CoGa, (110)-oriented slab, about 12 Å thick, with Al for the outermost Ga by r2SCAN meta-GGA => average DOS within approximately ±0.2 eV of the Fermi level 0.533 states/eV per atom
Cu<sub>3</sub>Sn(100) slab (Pmmn, no. 59), 8.7 Å film by GGA-PBE => average DOS within approximately ±0.2 eV of the Fermi level 0.313 states/eV per atom
CuO<sub>2</sub>Sn (P4mm, no. 99), 2D form, 2 layers by DFT-LDA (remark: doubtful) => average DOS within approximately ±0.2 eV of the Fermi level 0.297 states/eV per atom
CoGeRuSi(100) slab (P2<sub>1</sub>, no. 4), 4.6 Å film by r2SCAN meta-GGA => average DOS within approximately ±0.2 eV of the Fermi level 0.662 states/eV per atom, spin polarisation near the Fermi level -13.55 %, maximum local spin moment 1.221 μ_B
Li2Mg4CoAu (R-3m) by rev-vdW-DF2 => average DOS within approximately ±0.2 eV of the Fermi level 0.526 states/eV per atom
AuGe<sub>2</sub>Zn(010) slab (Pmn2<sub>1</sub>, no. 31), 13.0 Å film by DFT-LDA => average DOS within approximately ±0.2 eV of the Fermi level 0.333 states/eV per atom
LaY(10-10) slab (R-3m, no. 166), 5.3 Å film by GGA-PBE => average DOS within approximately ±0.2 eV of the Fermi level 2.152 states/eV per atom
costibite CoSbS (Pmn21), (010) surface, 9.7 Å film by GGA-PBEsol (remark: doubtful) => average DOS within approximately ±0.2 eV of the Fermi level 0.309 states/eV per atom